F segregant at the Σ11 (113)[1-10] STGB in fcc Cu, most compressed Cu substitutional site, solute coverage 1/0.85 nm⁻²; r2SCAN meta-GGA (remark: this method missed its lab check); dopant or impurity segregation energy, bulk Cu substitutional site as zero (negative if trapped) -0.03 eV
F at the coincidence interface of Cu(111) with O-terminated α-quartz SiO2(0001), most stable interstitial site, one solute atom per 0.66 nm², matched at 4:1 surface cells, rotated by 0°, SiO2 strained by 2.8% and 2.8%; r2SCAN meta-GGA (remark: not checked against measurements; an idealized interface, with no sites tried inside the SiO2); dopant or impurity segregation energy, bulk Cu substitutional site as zero (negative if trapped) -2.06 eV
V at the coincidence interface of Cu(111) with β-Si3N4(0001), one solute atom per 0.50 nm², matched at 9:1 surface cells, rotated by 0°, Si3N4 strained by -0.3% and -0.3%; DFT (PBEsol) (remark: not checked against measurements; an idealized interface, with no sites tried inside the Si3N4); energy change on moving the solute from a substitutional site in bulk Cu to the most stable segregation site -0.68 eV
indium at the coincidence-lattice interface of copper (111) with the titanium-terminated (111) face of TiN, 1 solute per 0.66 nm², 4:3 surface unit cell match, twist angle 30°, TiN strain -2.4% and -2.4%; DFT (PBEsol) (remark: not checked against measurements; an idealized interface, with no sites tried inside the TiN); energy change on moving the solute from a substitutional site in bulk Cu to the most stable segregation site -0.18 eV
Ti segregant at the O-terminated Cu(111)/α-Al2O3(0001) coincidence interface, 1 solute per 0.72 nm², 13:4 surface unit cell match, twist angle 13.9°, Al2O3 strain -4.2% and -4.2%; DFT (PBEsol) (remark: not checked against measurements; an idealized interface, with no sites tried inside the Al2O3; a lower, rearranged form isn't counted); energy change on moving the solute from a substitutional site in bulk Cu to the most stable segregation site -5.38 eV
Zn at the Cu/TaN coincidence phase boundary, (111) plane of Cu against the N-terminated (0001) plane of WC-type TaN, on the highest-compression Cu site, 1 solute per 0.66 nm², 4:3 surface-cell ratio, 30° in-plane rotation, TaN under -0.6% and -0.6% strain; r2SCAN meta-GGA (remark: not checked against measurements; an idealized interface, with no sites tried inside the TaN); dopant or impurity segregation energy, bulk Cu substitutional site as zero (negative if trapped) -0.02 eV
Al impurity at the coincidence-matched Cu(111)/Ta(110) (bcc) heterointerface, area per solute 0.78 nm², surface cell ratio 14:10, relative rotation 10.2°, residual Ta strain 3.1% / -2.7%; DFT (PBEsol) (remark: not checked against measurements; an idealized interface, with no sites tried inside the Ta); energy change on moving the solute from a substitutional site in bulk Cu to the most stable segregation site -0.04 eV
Ti at the metal/ceramic-type coincidence boundary joining Cu(111) to the Si-terminated (111) face of 3C-SiC, Cu replaced by a solute atom 1.0 Å from the interface, coverage one solute per 0.72 nm², 13 and 9 surface cells matched, relative rotation 13.9°, SiC strained -1.4% and -1.4%; r2SCAN meta-GGA (remark: not checked against measurements; an idealized interface, with no sites tried inside the SiC); dopant or impurity segregation energy, bulk Cu substitutional site as zero (negative if trapped) -0.95 eV
Ag-segregated Cu(111)/wz-AlN(000-1) coincidence interface, N-terminated, 1 solute per 0.72 nm², 13:9 surface unit cell match, twist angle 13.9°, AlN strain -2.2% and -2.2%; r2SCAN meta-GGA (remark: not checked against measurements; an idealized interface, with no sites tried inside the AlN); energy change on moving the solute from a substitutional site in bulk Cu to the most stable segregation site -0.35 eV
F at the coincidence-site interface formed by joining Cu(111) to Ru(0001), replacing one Cu atom 1.0 Å from the interface, one solute per 0.72 nm², 13:12 commensurate surface cells, twist angle 16.1°, in-plane strains of -2.7% and -2.7% in Ru; r2SCAN meta-GGA (remark: not checked against measurements; an idealized interface, with no sites tried inside the Ru); dopant or impurity segregation energy, bulk Cu substitutional site as zero (negative if trapped) -0.31 eV